First-principles data

Compound; Symmetry; Case; Functional; Remark; Result
an isolated pair of neutral K and Se atoms; -; lowest electronic state found, head-on collision, by centre-of-mass energy; scalar-relativistic CCSD(T); not checked against measurements; classical turning point at 1000 eV 0.532 Å
substitutional Mg on Si sites at the Σ11 (113)[1-10] symmetric tilt grain boundary of fluorite-type CoSi2; -; one solute atom per 0.94 nm²; r2SCAN; not checked against measurements; lowest segregation energy, referenced to a substitutional site in bulk CoSi2 (negative values favour segregation) -1.24 eV
a parallel bilayer of HfS2 on GaS in AbbA CaB stacking; -; sites lettered from the bottom, anions in capitals, strained to a common lattice; r²SCAN+rVV10; not checked against measurements; "total energy with respect to AbbA BcA stacking 10.81 meV per unit cell; d_int (distance between the layers' facing atomic planes) 3.165 Å; electrostatic potential jump from the vacuum below to the vacuum above 22.7 mV; wavenumber of the rigid-layer shear mode 13.0 1/cm; layer-breathing phonon frequency with the layers treated as rigid 29.7 1/cm; areal density of electrons transferred from the bottom to the top layer -0.63 ×10¹² cm⁻²"
initially clean Ru(0001) after adsorption of 11.9 O atoms per nm²; -; reaction O(g) → O(surface), 0.76 nm² cell; r²SCAN+rVV10; this method missed its lab check; mean differential reaction energy over the range from zero to this coverage -5.52 eV
CH2CHO* + O* -> CHCHO* + OH* on W (110); -; -; RPBE//rev-vdW-DF2; not checked against measurements; surface reaction energy ΔE, each adsorbate in its own cell 0.78 eV
gaseous ZnFI; -; name: fluoroiodozinc; binary-encounter-Bethe (BEB) theory on Hartree-Fock orbitals with an ωB97M-V threshold; not checked against measurements; "total ionisation cross section σ_ion for 12 eV electrons 0.677 Å²; total ionisation cross section σ_ion for 15 eV electrons 1.98 Å²; total ionisation cross section σ_ion for 20 eV electrons 3.92 Å²; total ionisation cross section σ_ion for 30 eV electrons 6.28 Å²; total ionisation cross section σ_ion for 50 eV electrons 8.01 Å²; total ionisation cross section σ_ion for 70 eV electrons 8.31 Å²"
amorphous HfO2 with 6.7 OH per nm²; -; inhibitor layer of (tert-butyl)(dimethylamino)dimethylsilane (bound by SiMe2(tBu)(NMe2) + H* → SiC6H15* + C2H7N), 1.19 nm² cell; optB88-vdW//r²SCAN+rVV10; "r2SCAN+rVV10 missed its lab check on layers' densities and losses; one patch of a glass that a learned potential made; this layer may not form"; "reaction energy per added molecule from 0 to 0.8 per nm² -1.08 eV; reaction energy per added molecule from 0.8 to 1.7 per nm² -1.38 eV; reaction energy per added molecule from 1.7 to 2.5 per nm² 0.00 eV"
t-Te; -; chromium interstitial (Cr_i); r²SCAN+rVV10 with HSE06 band edges; "an unsure finite-size correction; a lower state may be missing; a charge may not be stable; this method missed its lab check on levels"; "ZPL position for electron capture by a center of charge +2 0.44 eV; lattice relaxation energy for electron capture by the +2 charge state 0.16 eV; ⟨ħω⟩ (e⁻ capture, initial q = +2) 8 meV; lower-bound estimate of the Huang–Rhys parameter S for electron trapping in charge state +2 19.3; classical electron capture barrier ΔE_b (initial charge +2) 0.13 eV; spectral width of the emission at T = 300 K (e⁻ capture, initial q = +2) 0.21 eV"
Ti5Si3; P63/mcm; O trapped at a vacancy of Si, O next to 3 Ti, including the vacancy's formation, O taken from H2O with release of H2, removed Si referred to the pure element; r2SCAN; "not checked against measurements; a site further from the vacancy may bind it more"; "E_sol (no ZPE) 1.61 eV; ZPE-corrected solution energy 1.37 eV"
BaZrO3 (perovskite, 8 f.u. cell, 2 Ca in place of Ba); -; one quasi-random cell, stress-free, space group Pmm2; HSE06 on r²SCAN+rVV10 geometries; not checked against measurements; computed bandgap 4.95 eV
gaseous PF2Br; -; name: bromodifluorophosphine; ωB97M-V//ωB97X-D3(BJ); -; "P-centred 3p character of the orbital holding the additional electron in the structurally relaxed anion 74 %; F-centred 2p character of the orbital holding the additional electron in the structurally relaxed anion 13 %; Br-centred 4p character of the orbital holding the additional electron in the structurally relaxed anion 12 %; RMS radius of the excess-electron orbital in the relaxed anion 1.7 Å"
zero-bias junction of FE ZrO2(001) (Pca2_1) with Ta-terminated TaC(111) on both sides; -; 8 cation planes thick, rock-salt TaC strained to fit the film, abrupt single-domain model, polarization counted from cubic fluorite; r²SCAN+rVV10; not checked against measurements; "lower principal epitaxial strain of the electrode on the film (tensile positive) -3.6 %; maximum in-plane principal strain applied to the electrode to match the film (positive for tension) -3.4 %"
ZrSi2; Cmcm; Ti on Si's site, the 4c Si site whose nearest neighbor is Si at 2.60 Å; RPBE; it's magnetic in only some functionals; on-site magnetic moment of the Ti point defect, component along the net moment of the supercell 0.00 Bohr magnetons
GaN; -; palladium-on-gallium substitution (PdGa), net spin 2 μB at charge -1 and 1 μB at charge -2; HSE06 + one-dimensional multiphonon theory; "other routes probably dominate; such values missed their lab check badly, and real capture can be far faster"; "direct NMP electron capture cross section, 300 K, charge state -1 9.3e-21 cm²; direct NMP electron capture cross section, 150 K, charge state -1 2.3e-21 cm²; direct NMP electron capture cross section, 450 K, charge state -1 1.8e-20 cm²; C_n (300 K, direct multiphonon capture, defect charge q = -1 before capture) 2.4e-13 cm³/s; activation energy of the electron capture cross-section near 300 K, charge state -1 0.05 eV"
AlN; -; hydrogen interstitial paired with a lithium-on-aluminum substitution (H_i–Li_Al), in its lowest form at each charge; DD-r²SCAN; not checked against measurements; "minimum eigenvalue of the elastic dipole tensor P(q = -1), electron chemical potential at the VBM (positive for a defect that expands the host) 1.3 eV; intermediate principal value of the elastic dipole tensor (positive = expansive) for charge state -1, Fermi level at the VBM 10.8 eV; P_max(q = -1, E_F = E_VBM), largest eigenvalue of the elastic dipole tensor (positive = expansion) 10.8 eV"
RuAl (CsCl structure) Σ3 (112)[1-10] STGB containing Cu substituted for Ru; -; 2.29 solute atoms per nm²; r2SCAN; -; "smallest distance between an copper atom and any aluminum atom 2.58 Å; smallest distance between an copper atom and any ruthenium atom 2.60 Å; q_Bader(Cu solute) -0.55 e; GB expansion along the plane normal, referenced to the clean GB -0.02 Å"
H/Si(001)-(2×1) (fully covered apart from the reacting sites); -; "band of the rock of SiH2 bonded to two Si (one mode per cell) at the reacting site before the step Cl* + H* → HCl(g) (with one atom from each of two neighbouring top atoms that aren't dimerised (SiH-Cl and SiH-H); each site atom also has an outer H), 2.4 nm² cell"; r²SCAN+rVV10; "not checked against measurements; this method's intensities are noisy on Si and Ge, and weak ones by twofold or more; less sure, as it couples to atoms that were held"; IR intensity per cell from the dynamic dipole normal to the surface 0.0 km/mol
wurtzite-type Al0.67Sc0.33N with lanthanum substituted on 2.08% of the cation sites; -; stress-free, one quasi-random Al31Sc16LaN48 cell; PBEsol; -; "static relative permittivity ε_r normal to c at constant strain 10.48; ε_33^S (static) 14.56"
second transition state in the aqueous cleavage of the Si-N bond of Si(OH)-NH at a corner of the cage Si4(NH)6, whose other corners bear H (a cluster model of silicon nitride) by F⁻; -; "3 further explicit waters, etchant at 1 mol/L, associative path; at this point: H transfer"; ωB97M-V/SMD//B3LYP-D4; -; "Wiberg bond index of the Si–N bond to the leaving group 0.48; net atomic charge of the silicon centre from intrinsic atomic orbitals 1.77 e; IAO partial charge of the leaving nitrogen atom -1.04 e"
HF on an otherwise clean Co(0001) surface; -; coverage 1.19 per nm², intact; rev-vdW-DF2; the same calculation in r2SCAN+rVV10 missed its lab check; adsorption energy, defined as E(adsorbate/surface) − E(surface) − E(free adsorbate) -0.16 eV
an O vacancy near the interface of HfO2 on Si(001); -; 6.6 Å into the amorphous HfO2 from interface 2, the lower (001) face of Si against HfO2, at a site bonded to 3 Hf; HSE06; one site in one model; "total spin moment in charge state 0 0.00 Bohr magnetons; R_min(Hf-Hf) across the vacancy (charge 0) 3.27 Å"
N adatom on the mixed Ni/Si-terminated NiSi(111) surface; -; axes b < a < c, 1.3 N atoms/nm², most stable site; rev-vdW-DF2; -; "wavenumber ν̃ of the lowest of three localised nitrogen vibrations in a static lattice 435 1/cm; middle of the three vibrational frequencies of N (host atoms fixed) 511 1/cm; vibrational wavenumber of N in the frozen host (highest of its three modes) 579 1/cm"
Ir; Fm-3m, cubic; free-standing (111) slab, 0.67 nm thick,, 3 atomic layers, with 7.8 H atoms/nm² adsorbed in an ordered layer on the top face, 300 K, current along [10-1]; r2SCAN; not checked against measurements; "conductance per unit width in the ballistic limit 12.9 G₀/nm; Sharvin conductance per unit cross section G_Sh/A 1.50 ×10¹⁵ S/m²; specific ballistic conductance (G/A) divided by its bulk value 0.748; ratio of electrical conductivity to that of the bulk for a common constant relaxation time 0.589; G_bal/G_bal,clean along the same crystal direction 0.713"
Ni5Al3; Cmmm; off-center O on Ni's site, the 4e Ni site, with the a axis shorter than b; PBEsol; not checked against measurements; "formation energy relative to the most stable O site in the extreme Ni-rich limit, where a native defect has zero formation energy 0.39 eV; formation energy relative to the most stable O site in the extreme Al-rich limit, where a native defect has zero formation energy 0.39 eV; E_f − E_f,min for O sites at mid-range chemical potentials 0.39 eV"